Computed values

Compound	Space group	Method	Result
Sr2PaP3	Immm	r2SCAN+rVV10	density ρ 5.24 g/cm^3; atomisation energy per atom 4.96 eV/atom
Au$_2$O$_8$Pd$_5$	P2$_1$/c	r2SCAN	density ρ 8.80 g/cm^3; formation energy with respect to competing phases 42 meV per atom; atomisation energy per atom 3.73 eV/atom